Computed values

| Formula | Space group | Case | Theory | Remark | Substitution energy [eV] |
|---|---|---|---|---|---|
| VNbCSn | P-3m1 | Cr substituting for vanadium, 1 in 8 | r2SCAN+rVV10 | doubtful | 0.93 |
| TiS$_3$ | P2$_1$/m | In substituting for S (site 1 of 3), 1 in 24 | HSE06 | doubtful: it includes the strain energy of another functional's geometry | 0.89 |
| U$_2$PN$_2$ | P-3m1 | Sb substituting for P, 1 in 6 | HSE06 | doubtful: it includes the strain energy of another functional's geometry | 1.39 |
| Ca$_3$PtGa$_3$Sn$_2$ | P31m | Zn substituting for Sn, 1 in 6 | HSE06 | - | 0.67 |
| copper mercury tin telluride (Cu2HgSnTe4) | I-42m | Zr replacing Hg, 1 in every 4 substituted | SevenNet-0 (machine-learned potential) | - | -0.57 |
| Ti3Cu2Ga | P4/mmm | Hg substituting for Ga, 1 in 4 | MS-PBEl | doubtful: it includes the strain energy of another functional's geometry | 1.07 |
| HfTa4C5 | I4/m | F substituting for C (next to 2 Hf and 4 Ta), 1 in 15 | r²SCAN | - | -1.42 |
| kesterite-type Cu$_2$ZnSnS$_4$ | - | Si substituting for Zn, 1 in 4 | LDA | doubtful: it includes the strain energy of another functional's geometry | 2.10 |
| Ti$_6$VRh$_5$ | C2/m | Ni substituting for Rh (next to 4 Rh, 8 Ti and 2 V), 1 in 15 | PET-OMat-S (machine-learned potential) | - | 0.94 |
| MgZrSb$_2$ | P-3m1 | Ag substituting for Mg, 1 in 9 | r²SCAN | - | 1.14 |
| Sc$_2$SbBi | P6$_3$/mmc | Cd substituting for Sc, 1 in 16 | N12 | doubtful: it includes the strain energy of another functional's geometry | 2.31 |
| bcc Ta | - | substitutional Co atom, 1 in 32 | LDA | doubtful: it includes the strain energy of another functional's geometry | -0.09 |
| chalcopyrite CuInS$_2$ | - | Hf substituting for In, 1 in 8 | HSE06 | doubtful: it includes the strain energy of another functional's geometry | -0.62 |
| Mg$_3$Pd$_3$In | R-3m | Fe substituting for Pd, 1 in 12 | r²SCAN | - | 2.38 |
| D022 TiAl$_3$ | I4/mmm | Co substituting for Al (site 1 of 2), 1 in 27 | SevenNet-0 (machine-learned potential) | - | 0.24 |
| LiCd$_2$AlSe$_4$ | I-4 | Ni substituting for Al, 1 in 5 | PBEsol | - | 3.16 |
| SrTl2SnCl6 | R3 | Se substituting for Cl (site 2 of 2), 1 in 18 | SCAN+rVV10 | doubtful: it includes the strain energy of another functional's geometry | 2.43 |
| Ag3AsO4 | P-43n | W substituting for As, 1 in 4 | MS-PBEl | - | -2.42 |
| L12 Fe$_3$Ga | - | In substituting for Ga, 1 in 8 | HSE06 | - | 0.90 |
| La$_2$Ir$_3$CoSi$_4$ | P-4m2 | Zr substituting for La, 1 in 6 | PBEsol | doubtful: it relaxed to a cell whose proportions differ from the given one's by over 8% | 0.47 |
| Mg$_3$Cd$_3$Se$_4$Te$_2$ | P3m1 | As substituting for Te (next to 4 Cd), 1 in 8 | PET-OMat-S (machine-learned potential) | - | 1.07 |
| SrMgTiPt$_2$ | I-4m2 | Ca substituting for Mg, 1 in 5 | OFR2 | doubtful: it includes the strain energy of another functional's geometry | 0.74 |
| Mg3Si2 | P4/mbm | Al substituting for Si, 1 in 16 | WC | doubtful: it includes the strain energy of another functional's geometry | 0.45 |
| K$_2$LiGaAs$_2$ | Cmce | Pb substituting for Ga, 1 in 4 | PBEsol | - | 1.42 |